Computed values

crystal & method & Ti-N separation at the saddle point for the dissociating bond [Å] & imaginary frequency of the transition state (magnitude, rigid slab) [cm-1] & Q$_{ads}$^TS (Bader, net) [e] & zero-point energy correction to the forward activation energy [eV] \\
\hline
reaction TiCp2(NH)* → TiCp2* + NH* on N/Ti-terminated TiN(100) & rev-vdW-DF2 & 4.16 & 31 & -0.79 & -0.06 \\